With r²SCAN, we obtain for Cu$_6$Sn$_5$ in C2/c (η′-phase structure, axes b < c < a, β = 98°, in shear on (100) along [010], other stresses relaxed) a volume change (at 1.4% shear strain) of 0.0 %, a volume change (at 3.5% shear strain) of 0.1 %, a volume change (at 7% shear strain) of 0.3 %, a volume change (at 10.5% shear strain) of 0.8 %, a volume change (at 14% shear strain) of 1.3 % and a volume change (at 17.5% shear strain) of 2.0 %.

Calculations on the F$_{\mathrm{O}}$-Y$_{\mathrm{Hf}}$ associate in ordered Hf$_{0.5}$Zr$_{0.5}$O$_2$ in Pc (polar orthorhombic phase, Hf and Zr in alternate (001) planes, charge -1, spin 1/2, on the O site with 1 Hf and 2 Zr at a mean 2.11 Å, about C1 symmetry, nucleus: Zr with 7 O at 2.07 to 2.21 Å, 3.31 Å from the atom with the most spin) with DD-PBE0 on HSE06 geometries (remark: hardly checked against measurements for such a metal; this charge is never the stable one; much of the isotropic part may be the PAW potential's error; the isotropic part is numerically unsure by about 3 MHz; the orbital term is left out, and may be large; the isotropic part lacks core polarization) yield an isotropic ⁹¹Zr hyperfine coupling a of 21.1 MHz.

Calculations on the etch step NF3(g) → 2 F (each on 1 Ti) + NF (on 1 O), with the surface's Ti-O and Ti-O parted (NF3 breaking its N-F bond) on bare anatase TiO$_2$ (001) slab (1.28 nm² cell) with transition-state theory on r2SCAN+rVV10 (remark: not checked against measurements; the surface is metastable, as it has a lower form) yield a log10 of the rate of crossing the barrier in s⁻¹ (from the gas at 1 Torr, per free site, 25 °C) of 3.0, a log10 of the rate of crossing the barrier in s⁻¹ (from the gas at 1 Torr, per free site, 250 °C) of 2.2, a log10 of the rate of crossing the barrier in s⁻¹ (from the gas at 1 Torr, per free site, 600 °C) of 2.0, a log10 of the rate constant of crossing the barrier in s⁻¹ (from the adsorbed state, 25 °C) of 8.5, a log10 of the rate constant of crossing the barrier in s⁻¹ (from the adsorbed state, 250 °C) of 9.9 and a log10 of the rate constant of crossing the barrier in s⁻¹ (from the adsorbed state, 600 °C) of 10.7.

Calculations on the gas-phase ligand exchange NbH2Cl3 + SiH4 → NbH3Cl2 + SiH3Cl with ωB97M-V//ωB97X-D3(BJ) yield a Eckart tunneling factor at the highest transition state (100 °C) of 1, a Eckart tunneling factor at the highest transition state (200 °C) of 1, a Eckart tunneling factor at the highest transition state (300 °C) of 1 and a Eckart tunneling factor at the highest transition state (400 °C) of 1.

Calculations on Al-site-doped AlSb (F-43m) with 5.4×10²⁰ Zn atoms per cm³ (3.12% of that sublattice) (periodic array of neutral dopants, at the undoped r2SCAN+rVV10 lattice, no spin-orbit coupling) with r²SCAN (remark: not checked against measurements) yield a Fermi level below the valence band edge (undoped host with as many holes in jellium) of 0.174 eV.

With HSE06+D3(BJ)//r2SCAN+rVV10, we obtain for Bi_4 on bare wz-ZnO(10-10) (lowest form found, unreacted with the surface) (remark: the same calculation in r2SCAN+rVV10 missed its lab check) a binding energy per atom against isolated adatoms (positive if bound) of 1.00 eV, a binding energy per atom against free atoms (positive if bound) of 2.68 eV and an energy to split into adsorbed clusters of 2 and 2 atoms of 1.23 eV.

Calculations on Ni interstitial at the Ga-core 90° Shockley partial dislocation in GaP in F-43m (Burgers vector 1/6⟨112⟩, line along ⟨110⟩, glide plane (111), core structure: glide set, with the double-period reconstruction, one defect per 15.4 Å of line) with r²SCAN (remark: this method missed its lab check in Si) yield a binding energy to the dislocation (positive if they attract, charge 0) of 0.58 eV.

With RPBE, we obtain for Ru diffusion along the symmetrical [1-10] tilt boundary (Σ = 3, (111) boundary plane) in face-centred cubic Cu (remark: the same calculation in r2SCAN missed its lab check) a migration barrier of the pair of substitutional Ru and a vacancy on Cu sites (along [1-10]) of 1.13 eV and a migration barrier of the pair of substitutional Ru and a vacancy on Cu sites (along [11-2]) of 1.13 eV.

With HSE06 (partly with r2SCAN force constants) + T-matrix and Boltzmann transport, we obtain for a P$_{\mathrm{O}}$ center in ZnInGaO$_4$ in R3m (ordered model, (3 Ga + 1 Zn)-coordinated O site, charge +1, P relaxed off the site, no free-carrier scattering, 1e20 defects/cm³) (remark: the same calculation in r2SCAN missed its lab check on dopants that give free carriers; the defect's scattering is probably a little low; the real, disordered material conducts heat much less well) a mean phonon-defect scattering rate (0.5 THz) of 0.063 ns⁻¹, a mean phonon-defect scattering rate (1 THz) of 1.2 ns⁻¹ and a mean phonon-defect scattering rate (1.5 THz) of 8.8 ns⁻¹.

Calculations on the B$_{\mathrm{Ga}}$-Fe$_{\mathrm{Ga}}$ associate in GaN (net spin 5 μB at charge 0 and 4 μB at charge -1) with DD-r2SCAN (remark: such barriers missed their lab check, and real ones can be far lower) yield a classical capture barrier from the configuration-coordinate curves (electron capture at charge 0) of 0.02 eV, a Marcus capture barrier (electron capture at charge 0) of 0.02 eV and a Marcus capture barrier (hole capture at charge -1) of 2.41 eV.

Calculations on an Y$_{\mathrm{Al}}$ center in normal spinel MgAl$_2$O$_4$ with r²SCAN yield a distance from the Y atom to its nearest neighbour, O (charge +1) of 2.13 Å, a displacement of the Y atom from the lattice site (charge +1) of 0.02 Å, a distance from the Y atom to its nearest neighbour, O (charge 0) of 2.18 Å and a displacement of the Y atom from the lattice site (charge 0) of 0.00 Å.

With r²SCAN, we obtain for decohesion at a (0001) layer of aluminum atoms substituting for ruthenium in Ru in P6$_3$/mmc (7.9 Al per nm² or 1 per 2 primitive cells of the plane, neutral cell, cut between atomic planes 2.13 Å apart) (remark: r2SCAN probably overstates the clean faces' magnetism) a traction (at a rigid opening of 0.25 Å) of 27.1 GPa, a traction (at a rigid opening of 0.45 Å) of 33.2 GPa, a traction (at a rigid opening of 0.54 Å) of 33.7 GPa, a traction (at a rigid opening of 0.65 Å) of 33.1 GPa, a traction (at a rigid opening of 0.9 Å) of 28.2 GPa and a traction (at a rigid opening of 1.4 Å) of 16.6 GPa.

With DD-r2SCAN, we obtain for the Al$_{\mathrm{Si}}$-B$_{\mathrm{Si}}$ associate in Si$_2$N$_2$O in Cmc2$_1$ (in its lowest form at each charge) (remark: not checked against measurements) a relaxation volume (charge -1, Fermi level at the valence band top) of -0.2 Å³ and a relaxation volume (charge -1, Fermi level at the conduction band bottom) of -10.4 Å³.

With HSE06-D3(BJ)//r2SCAN+rVV10, we obtain for the etch step (*N)3SiF + HF(g) + NH3(g) → (*N)2SiF2 + *NH + NH3(g) (HF breaking the Si-N back bond, with NH3 as the proton's relay) on NH$_2$/NH-terminated β-Si$_3$N$_4$(10-10) (4.5 NH$_2$/nm², 4.5 NH/nm²) (1.32 nm² cell) a theoretical gap of the thin slab with its surface states (before the step) of 4.85 eV, a highest occupied level of the slab (before the step, relative to vacuum) of -5.67 eV, a lowest unoccupied level of the slab (before the step, relative to vacuum) of -0.82 eV, a theoretical gap of the thin slab with its surface states (after the step, with any gaseous product gone) of 4.78 eV, a highest occupied level of the slab (after the step, with any gaseous product gone, relative to vacuum) of -5.60 eV and a lowest unoccupied level of the slab (after the step, with any gaseous product gone, relative to vacuum) of -0.82 eV.

Calculations on antipolar orthorhombic (Pbca) Hf$_{0.25}$Zr$_{0.75}$O$_2$ doped with 6.25 cat.% Ca, charge-compensated by oxygen vacancies on 3.12% of the O sites (stress-free, one quasi-random Zr23Hf7Ca2O62 cell) with r2SCAN+rVV10 yield a volume per cation site of 33.82 Å³.

Calculations on the Si$_{\mathrm{Al}}$-V$_{\mathrm{Al}}$ associate in AlN (net spin 2 μB at charge 0 and 1 μB at charge -1) with r²SCAN (remark: this method missed its lab check) yield a transition level above valence band (0/-1) of 1.54 eV and a transition level below conduction band (0/-1) of 3.37 eV.